With r2SCAN+rVV10, we obtain for C6H8O6 (P2_1, no. 4) an electron DOS effective mass of 4.9 mₑ, an effective DOS N_c (T = 300 K) of 2.7e+20 cm^-3, an energy offset of the second conduction band from the first of 0.12 eV, a m_h* of 9.0 mₑ, a valence-band density-of-states effective mass of 11 mₑ and a hole effective density of states (Nv) at 300 K of 8.6e+20 cm^-3.

Calculations on Mg3Cu2 (R-3) with r2SCAN yield a bare Drude plasma energy of 5.86 eV, a minimum unscreened plasma energy over polarizations of 5.47 eV, an energy of the lowest plasmon mode of 11.12 eV, a localized surface plasmon resonance quality factor −ε_1/ε_2 at 633 nm of 2.8, a solar absorptance α_s (opaque) of 13 % and a VLT (10 nm film) of 29 %.

With r2SCAN, we obtain for ScPd3Ga2 (P6_3/mmc, no. 194) a Sc 3d partial density of states at the Fermi level per eV per Sc atom of 0.64, a Pd 4d partial density of states at the Fermi level per eV per Pd atom of 0.24, a Ga 4s partial density of states at the Fermi level per eV per Ga atom of 0.062 and a Ga 4p partial density of states at the Fermi level per eV per Ga atom of 0.34.

Calculations on CrMn6SnN2 (P4/mmm, no. 123) with r2SCAN yield a volume of 13 A^3/atom.